cubic BN, B-site Zn, charge 0, spin 1/2, about C3v symmetry, nucleus: B with 4 N at 1.56 to 1.57 Å, 2.78 Å from the atom with the most spin, mean of 3 alike by DD-PBE0 on HSE06 geometries → isotropic ¹¹B hyperfine coupling constant -3.45 MHz, A_dip(¹¹B) (A∥ = A_iso + 2A_dip) 0.52 MHz, ¹¹B quadrupolar coupling constant C_Q -0.12 MHz, spin density integrated over the atom's Voronoi cell -0.003 electrons